AgInO8Te2 in C2/m (ε_biax = +3% in the (001) plane) was studied in PBEsol (remark: doubtful: it relaxed to a cell whose proportions differ from the given one's by over 8%), where its energy relative to the unstrained cell equals 6.366 meV/atom and its mean in-plane stress, positive in tension equals 2.160 GPa.
the potassium silver carbide KAgC2 in P4/mmm (ε_biax = -1.5% in the (110) plane) was studied in rMS-RPBEl, where its energy relative to the unstrained cell equals 5.763 meV/atom and its mean in-plane stress, positive in tension equals -2.339 GPa.
Within PET-OMat-S (machine-learned potential), Pb4Cd2S3Se3 in C2/m (+1.5% uniaxial strain along [010]) is found to have an energy relative to the unstrained cell of 1.084 meV/atom and a uniaxial stress, positive in tension of 0.885 GPa.
Within PET-MAD-S 1.6 (machine-learned potential), AgZn2Ga intermetallic in R3m ([1-100], [11-20] shear strain component = +2.25%) is found to have an energy relative to the unstrained cell of 0.388 meV/atom and a shear stress of 0.340 GPa.
Cl6KMgP in P312 (+3.6% equibiaxial strain in (10-10), other strain components zero) was studied in r²SCAN, where its energy relative to the unstrained cell equals 6.901 meV/atom and its mean in-plane stress, positive in tension equals 0.962 GPa.
the cesium scandium aluminum telluride Cs2ScAlTe4 in C2 (ε_biax = +2% in the (001) plane) was studied in r²SCAN, where its energy relative to the unstrained cell equals 2.213 meV/atom and its mean in-plane stress, positive in tension equals 0.383 GPa.
the beryllium mercury zinc sulfide Be2Hg2ZnS5 in I-4m2 (uniaxial strain ∥ [110]: -1.2%) was studied in r²SCAN, where its energy relative to the unstrained cell equals 0.509 meV/atom and its uniaxial stress, positive in tension equals -0.686 GPa.
the calcium magnesium oxide Ca3MgO4 in Cmmm (uniaxial ε_[001] = +1.6%, ε_⊥ = 0) was studied in rigid-ion Morse (force field), where its energy relative to the unstrained cell equals 1.969 meV/atom and its uniaxial stress, positive in tension equals 3.043 GPa.
NaBO2 in Cmc21 (+3% uniaxial strain along [010]) was studied in PBEsol, where its energy relative to the unstrained cell equals 2.081 meV/atom and its uniaxial stress, positive in tension equals 1.810 GPa.
the calcium magnesium nitride Ca2MgN2 in C2/m (ε_biax = +0.5% in the (001) plane) was studied in LDA, where its energy relative to the unstrained cell equals 0.435 meV/atom and its mean in-plane stress, positive in tension equals 0.789 GPa.
ordered Sc0.5Al0.5N in P3m1 (ε_biax = -2.4% in the (0001) plane) was studied in r²SCAN, where its energy relative to the unstrained cell equals 13.05 meV/atom and its mean in-plane stress, positive in tension equals -7.181 GPa.
Within r²SCAN, GeSeSnTe in R3m (+3% equibiaxial strain in (0001), other strain components zero) is found to have an energy relative to the unstrained cell of 15.58 meV/atom and a mean in-plane stress, positive in tension of 2.766 GPa.
3R-WSe2 in R3m (-0.5% biaxial strain in the (0001) plane) was studied in optB88-vdW, where its energy relative to the unstrained cell equals 0.712 meV/atom and its mean in-plane stress, positive in tension equals -1.089 GPa.
Within r²SCAN, ordered Ge0.25Si0.75 in R3m (ε_biax = -1.6% in the (0001) plane) is found to have an energy relative to the unstrained cell of 7.655 meV/atom and a mean in-plane stress, positive in tension of -3.760 GPa.
Within r²SCAN, strontium hafnium oxide in Cmcm (+3% equibiaxial strain in (001), other strain components zero) is found to have an energy relative to the unstrained cell of 24.42 meV/atom and a mean in-plane stress, positive in tension of 8.995 GPa.
YBi3O4Se2 in Amm2 (+1% biaxial strain in the (001) plane, other dimensions held) was studied in PET-MAD-S 1.6 (machine-learned potential), where its energy relative to the unstrained cell equals 2.626 meV/atom and its mean in-plane stress, positive in tension equals 2.248 GPa.
ilmenite-type zinc metatitanate in R-3 (uniaxial ε_[0001] = +2.25%, ε_⊥ = 0) was studied in PET-OMat-S+D3(BJ) (machine-learned potential), where its energy relative to the unstrained cell equals 3.808 meV/atom and its uniaxial stress, positive in tension equals 5.102 GPa.
Within PBEsol, Na2LiRhCl6 in R3 (-0.8% uniaxial strain along [0001]) is found to have an energy relative to the unstrained cell of 0.091 meV/atom and a uniaxial stress, positive in tension of -0.150 GPa.
Within r²SCAN, ScInAlN3 in P3m1 (-2.25% uniaxial strain along [1-100]) is found to have an energy relative to the unstrained cell of 6.360 meV/atom and a uniaxial stress, positive in tension of -8.337 GPa.
BeZnSeTe in Pmm2 (+1% uniaxial strain along [001]) was studied in PET-OMat-S+D3(BJ) (machine-learned potential), where its energy relative to the unstrained cell equals 0.413 meV/atom and its uniaxial stress, positive in tension equals 0.610 GPa.
NaLiZrSe3 in C2/m (+1.6% biaxial strain in the (001) plane, other dimensions held) was studied in PET-MAD-S 1.6 (machine-learned potential), where its energy relative to the unstrained cell equals 3.497 meV/atom and its mean in-plane stress, positive in tension equals 1.512 GPa.
Within GAM, cubic Sr2Si in Fm-3m (-1.6% biaxial strain in the (001) plane) is found to have an energy relative to the unstrained cell of 5.419 meV/atom and a mean in-plane stress, positive in tension of -1.238 GPa.
Within LDA, CSi7 in Pmm2 (uniaxial ε_[010] = +2.4%, ε_⊥ = 0) is found to have an energy relative to the unstrained cell of 6.138 meV/atom and a uniaxial stress, positive in tension of 4.814 GPa.
beta-tungsten diphosphide ([010], [100] shear strain component = +6.75%) was studied in MACE-MPA-0 (machine-learned potential), where its energy relative to the unstrained cell equals 22.91 meV/atom and its shear stress equals 7.439 GPa.
fluorite calcium difluoride (uniaxial strain ∥ [110]: -1%) was studied in SevenNet-l3i5 (machine-learned potential), where its energy relative to the unstrained cell equals 0.369 meV/atom and its uniaxial stress, positive in tension equals -0.853 GPa.
Within MACE-MPA-0+D3(BJ) (machine-learned potential), ordered GaTe0.5S0.5 in P63mc (ε_biax = +1.6% in the (0001) plane) is found to have an energy relative to the unstrained cell of 2.917 meV/atom and a mean in-plane stress, positive in tension of 1.131 GPa.
kesterite-type copper zinc tin sulphide (ε_biax = +2.4% in the (001) plane) was studied in LDA, where its energy relative to the unstrained cell equals 5.731 meV/atom and its mean in-plane stress, positive in tension equals 2.074 GPa.
zirconium disulphide in P63mc (-4.5% equibiaxial strain in (0001), other strain components zero) was studied in BEEF-vdW, where its energy relative to the unstrained cell equals 50.54 meV/atom and its mean in-plane stress, positive in tension equals -7.821 GPa.
Within GFN1-xTB (tight binding), Be3MgSeTe3 in R3m (uniaxial strain ∥ [0001]: -0.8%) is found to have an energy relative to the unstrained cell of 0.698 meV/atom and a uniaxial stress, positive in tension of -1.307 GPa.
Pd5Sn7 intermetallic in I4mm (uniaxial ε_[100] = -4.5%, ε_⊥ = 0) was studied in PET-OMat-S (machine-learned potential), where its energy relative to the unstrained cell equals 19.51 meV/atom and its uniaxial stress, positive in tension equals -6.791 GPa.
gamma-tellurium(IV) oxide (uniaxial ε_[100] = -3.6%, ε_⊥ = 0) was studied in r2SCAN+rVV10, where its energy relative to the unstrained cell equals 4.228 meV/atom and its uniaxial stress, positive in tension equals -2.519 GPa.
ottemannite Sn2S3 in Pnma (-0.5% biaxial strain in the (001) plane) was studied in LDA, where its energy relative to the unstrained cell equals 0.270 meV/atom and its mean in-plane stress, positive in tension equals -0.398 GPa.